{"compound": "trigonal Ni₂AuPtSi₂", "space_group": "P3m1, trigonal", "method": "SCAN", "enthalpy of formation [eV atom⁻¹]": -0.39}
{"compound": "monoclinic SnAgAu₂", "space_group": "Pm, monoclinic", "method": "hybrid DFT (HSE06)", "remark": "doubtful: it includes the strain energy of another functional's geometry", "enthalpy of formation [eV atom⁻¹]": -0.03}
{"compound": "orthorhombic AlZr₄Sc", "space_group": "Cmmm, orthorhombic", "method": "PET-MAD-S 1.6 (machine-learned potential)", "enthalpy of formation [eV atom⁻¹]": -0.15}
{"compound": "tetragonal Ga₂CuRh", "space_group": "I4̄m2, tetragonal", "method": "hybrid DFT (HSE06)", "enthalpy of formation [eV atom⁻¹]": -0.53}
{"compound": "TaV2Si6", "space_group": "C222", "method": "hybrid DFT (HSE06)", "enthalpy of formation [eV atom⁻¹]": -0.51}
{"compound": "cubic Ca₄S₃Se", "space_group": "Pm3̄m, cubic", "method": "PET-OMAD-S (machine-learned potential)", "enthalpy of formation [eV atom⁻¹]": -2.17}
{"compound": "cubic IrZrSb", "space_group": "F4̄3m, cubic", "method": "DFT-PBEsol", "enthalpy of formation [eV atom⁻¹]": -0.96}
{"compound": "TaGe2", "space_group": "I4/mmm", "method": "DFT (LDA)", "enthalpy of formation [eV atom⁻¹]": -0.28}